First-principles data

r²SCAN+rVV10 predicts that B3-type ZnO:Zr with cation-site occupancies of 4.17% Zr and 4.17% compensating vacancies (stress-free, one quasi-random Zn44Zr2O48 cell) has an average Bader charge per Zr atom of 2.58 e, an average Bader charge per Zn atom of 1.28 e and an average Bader charge per O atom of -1.28 e.
r²SCAN+rVV10 gives Ti-doped t-ZrO2 (P42/nmc, 12.5% Ti on cation sites) (clamped to the polar phase's (111) plane at 0% biaxial strain, in its own lowest orientation, one quasi-random Zr28Ti4O64 cell) an average Bader charge per Zr atom of 2.69 e and an average Bader charge per O atom of -1.32 e.
r²SCAN+rVV10 gives the polar orthorhombic Pca21 phase of ZrO2 with sulfur on 1.56% of the anion sites (stress-free, Zr32O63S cell) an average Bader charge per Zr atom of 2.68 e, an average Bader charge per O atom of -1.34 e and an average Bader charge per S atom of -1.13 e.